## monoclinic In2SbSe2 (C2/m), (11-1) face
r2SCAN+rVV10 results
remark: perhaps lowered by a distortion
surface energy: 0.55 J/m2

## MgTi6Ru7 (R-3), (4-3-11) surface
r2SCAN results
surface energy: 2.90 J/m2

## H2SiCO (Cmc21), (010) surface
r2SCAN+rVV10 results
surface energy: 0.11 J/m2

## Rb5Gd2Sc3O10 (Cmcm), (512) surface
r2SCAN+rVV10 results
surface energy: 0.90 J/m2

## tetragonal Ta2Ru3Cd4 (I4/mmm), (001) face
r2SCAN results
surface energy: 0.58 J/m2

## triclinic PbLa7GaAl7O24 (P1), (111) face
r2SCAN results
remark: may be polar
surface energy: 1.57 J/m2

## hexagonal MgTiO2 (P-6m2), (10-11) face
r2SCAN results
remark: may be polar
surface energy: 1.34 J/m2

## triclinic BaSr16Zn7W8O48 (P-1), (010) face
r2SCAN results
remark: perhaps lowered by a distortion
surface energy: 0.99 J/m2

## orthorhombic La3CBi (Pnma), (001) face
r2SCAN results
surface energy: 0.74 J/m2

## hexagonal NaB3C2N2 (P-6), (0001) face
r2SCAN results
surface energy: 0.24 J/m2

## orthorhombic Al2TaVN4 (Pmmn), (101) face
r2SCAN results
surface energy: 2.45 J/m2

## hexagonal Ba7Cl2F12 (P-6), (10-10) face, a different cut
r2SCAN results
surface energy: 0.52 J/m2

## La3BiO4Se3 (Amm2), (100) surface
r2SCAN results
surface energy: 0.70 J/m2

## monoclinic Mo2Tc2C3 (C2/m), (31-1) face
r2SCAN results
surface energy: 1.14 J/m2

## orthorhombic dysprosia (Pbcn), (111) face
r2SCAN results
surface energy: 1.46 J/m2

## monoclinic Co3AlSi5 (C2/c), (11-2) face, nonmagnetic calculation
r2SCAN results
surface energy: 1.66 J/m2